DFT results

| Compound | Theory | Shortest distance across the interface [angstrom] | Interface dipole [eV] |
|---|---|---|---|
| W(100) [Im-3m]/SrSi6N8(100) [Imm2] interface, fit 3 | r²SCAN+rVV10 | 1.91 | -0.229 |
| NaErS2(10-14) [R-3m]/Ge(100) [Fd-3m] interface | r²SCAN+rVV10 | 2.44 | -1.43 |
| IrO2(110) [P4_2/mnm]/CaTe(100) [Fm-3m] interface | r²SCAN+rVV10 | 2.33 | 1.77 |
| Ti2AlC(0001) [P6_3/mmc]/ZnS(110) [F-43m] interface | r²SCAN+rVV10 | 2.42 | 0.697 |
| Rh(111) [Fm-3m]/SiB3(110) [Imma] interface | r²SCAN+rVV10 | 2.04 | 1.07 |
| Cu(111) [Fm-3m]/AgInTe2(001) [I-42d] interface, fit 3 | r²SCAN+rVV10 | 2.46 | -0.611 |
| Cu(111) [Fm-3m]/CuGaSe2(101) [I-42d] interface | r²SCAN+rVV10 | 2.29 | -0.0720 |
| ThTe(111) [Pm-3m]/MoS2(0001) [P6_3/mmc] interface | r²SCAN+rVV10 | 2.84 | -1.93 |